Calculated properties

Formula  System  Method  Remark  Transition level below conduction band (0/-2) [eV]
a-InGaZnO₄ with interstitial O  site forming a peroxide in charge state 0, one O bonded to two Ga (1.91 and 2.08 Å), the other to Zn (2.00 Å) and In (2.17 Å)  hybrid DFT (HSE06)  a learned potential made the glass; not checked against measurements, and a related check on crystals missed; the RPA puts such levels lower in energy; one site in one model; includes a lasting rearrangement of the glass  1.02